| Formula | Case | Method | Remark | Result |
|---|---|---|---|---|
| Co substituting for W at the (114)[1-10] symmetric tilt grain boundary in C11b WSi2 | one solute atom per 0.82 nm² | DFT-PBEsol | not checked against measurements | segregation energy at the most stable site, relative to a substitutional site in bulk WSi₂ (negative = favorable segregation) -1.82 eV |
| Cu_Si at the coincidence interface of tetragonal WSi₂(110) with 3C-SiC(111) terminated by Si | solute occupying the most compressed Si site, one per 0.71 nm², surface cells matched 4:9, rotated by 0.2°, SiC strained -1.7% and -2.5% | DFT-r2SCAN | not checked against measurements; an idealized interface, with no sites tried inside the SiC | segregation energy from substitutional solution in the WSi₂ bulk (negative when the solute is bound) 1.17 eV |